| Crystal | Symmetry | Theory | Absorption of a small sphere in water (400 to 700 nm) [μm²/μm³] | Absorption of a small sphere in water (700 to 1350 nm) [μm²/μm³] |
|---|---|---|---|---|
| YNiSiC | P4/nmm | r2SCAN meta-GGA | 19 | 6.8 |
| Ca2PdPt3Ga4 | P-4m2 | r2SCAN meta-GGA | 28 | 4.2 |